Computed values

DFT-r2SCAN gives Ba2PtGa in P21/m a bulk modulus of 32 GPa.